DFT results

Calculations on double perovskite Ba2LuRuO6 with DFT (PBE) yield a net moment of 0.00 μB per atom. With r2SCAN+rVV10, we obtain for K2CeAg2S4 (space group C2/m) a net moment of 0.00 μB per atom. With r2SCAN+D4, we obtain for NS2O2 (space group Cm) a volume of 16.4 Å³ per atom. Calculations on Na2Cu7S6 (space group P3m1) with DFT (r2SCAN) yield an energy of formation of -0.46 eV per atom.